Computed values

AuLa<sub>2</sub>CaBa [P4/mmm, tetragonal] by r2SCAN -> ρ<sub>0λ</sub> along c 22.29 10⁻¹⁶ Ω m²
GaSiO<sub>3</sub> [P-31m, trigonal] by PBEsol -> elastic modulus C<sub>13</sub> 69.47 GPa, elastic modulus C<sub>33</sub> 208.4 GPa, elastic modulus C<sub>44</sub> 41.32 GPa, Poisson's ratio ν<sub>H</sub> in the Hill approximation 0.287, aggregate compressional wave velocity V<sub>P</sub> 7.659 km s⁻¹, transverse elastic wave velocity in the polycrystal 4.186 km s⁻¹
AlTa<sub>2</sub> [P6<sub>3</sub>/mmc, hexagonal] by HSE06 (remark: without LO-TO splitting) -> highest phonon wavenumber at q = 0 (without LO–TO splitting) 366 1/cm
Mo<sub>3</sub>TaN<sub>4</sub> [P-3m1, trigonal] by N12 -> formation energy per atom -0.49 eV atom⁻¹